At the vdW-DF-cx level, hcp nickel (P6_3/mmc) (antiferromagnetic order between adjacent (0001) planes) (remark: doubtful: it includes the strain energy of another functional's geometry) shows an energy with respect to the ferromagnetically initialized state of 52.44 meV per Ni atom.

According to RPBE, Ni3Pt (C2/m) (nonmagnetic calculation) has an energy with respect to the ferromagnetically initialized state of 66.41 meV per Ni atom.